Mg₃Au in P6₃/mmc, (0001) surface plane, 12.8 Å film; r2SCAN+rVV10; work function Φ: 3.43 eV
CaFCl in P6₃/mmc, Sc-on-Ca substitution (ScCa), 1 in 8; r2SCAN+D3(BJ)-ATM; substitutional energy: 2.19 eV
WCr₂P₃ in P6̄m2, neutral P monovacancy (VP) (next to 6 Cr), 24-atom cell, from the pure elements; r2SCAN meta-GGA (remark: doubtful: it includes the strain energy of another functional's geometry); E_form: 2.88 eV
Ba₂TiNbO₆ in P4/mmm, neutral H in an interstitial position (Hᵢ), 30-atom cell; revPBE; average DOS within approximately ±0.4 eV of the Fermi level: 0.229 states/eV per atom
ZnSc₂O₄ spinel; HSEsol; calculated bandgap: 4.71 eV
half-Heusler TiCoSb in F-43m; DFT (PBEsol); atomic volume: 16.4 Å³/atom
SnSi₃ in P3m1, neutral Si monovacancy (VSi) (next to 4 Si), 36-atom cell, Si-rich; MACE-MPA-0 (machine-learned potential); E_form: 0.76 eV
W4As4I3Br in Pm; DFT-LDA; average DOS within approximately ±0.4 eV of the Fermi level: 0.485 states/eV per atom